First-principles data

formula	case	theory	remark	initial mean ICOHP of intact Ge–Ge backbonds, surface Ge later bonded to 1 added Cl [eV]	mean ICOHP per intact Ge–Ge back bond in the modified surface, surface Ge carrying 1 added Cl [eV]
Ge(100)-(2×1) with one OH and one H on each dimer, all OH on the same side of the dimer row, after replacing 0.8 OH per nm² by Cl	1.28 nm² cell	r2SCAN+rVV10	from a provisional projection	-5.10	-5.06